Simulation summary

Crystal	Space group	System	Method	Surface energy [J/m2]
lanthanum titanium oxide (La2TiO5)	Pnma, orthorhombic	(0 1 0)-oriented surface	DFT (r2SCAN)	0.84
Hf4CO (0 1 1) surface	P21/c, monoclinic	-	r2SCAN+rVV10	2.52